Calculated properties

Au (Fm-3m), interstitial N, most stable site, N next to 4 Au
functional: r²SCAN
N LVM energy (lowest of 3 modes, fixed host): 60 meV
N vibrational energy ħω (middle of three modes, frozen host lattice): 60 meV
highest of the three localised-mode energies of nitrogen (frozen host): 60 meV

TiC (Fm$\bar{3}$m), N$_{\mathrm{i}}$, competing low-energy geometry, N_C plus the kicked-out C in an off-lattice position, N coordination: 6 Ti + 1 C, d(N–nearest ideal C site) = 0.17 Å
functional: r²SCAN
N LVM energy (lowest of 3 modes, fixed host): 62 meV
N vibrational energy ħω (middle of three modes, frozen host lattice): 62 meV
highest of the three localised-mode energies of nitrogen (frozen host): 68 meV